First-principles data

α-Ga2O3 (R-3c) with W on 3.12% of the Ga sites (1.3×10²¹ cm⁻³), periodic array of neutral dopants, at the undoped r2SCAN lattice, site symmetry 3, no spin-orbit coupling / TASK on r²SCAN geometries (remark: not checked against measurements) / theoretical mean energy of the majority-spin W d level in the gap relative to the VBM 3.83 eV / theoretical bottom edge of the W d level (majority spin) in the gap relative to the VBM 3.79 eV / theoretical top of the majority-spin W d level in the gap above the valence band edge 3.90 eV / occupancy of the majority-spin W d-like gap state 100 % / W contribution to the W d level within the band gap, majority-spin channel 78 %
MgZnO<sub>2</sub> in space group Pmc2₁ with 3.12% W substitution on the Mg sublattice, 6.6×10²⁰ cm⁻³, ordered alloy, neutral dopant supercell, cell not relaxed after doping (undoped r2SCAN lattice), m site, no spin-orbit / LAK on r²SCAN geometries (remark: not checked against measurements; another form is close in energy, and other methods may prefer it) / theoretical mean energy of the majority-spin W d level in the gap relative to the VBM 2.11 eV / theoretical bottom edge of the W d level (majority spin) in the gap relative to the VBM 2.01 eV / theoretical top of the majority-spin W d level in the gap above the valence band edge 2.22 eV / occupancy of the majority-spin W d-like gap state 100 % / W contribution to the W d level within the band gap, majority-spin channel 67 %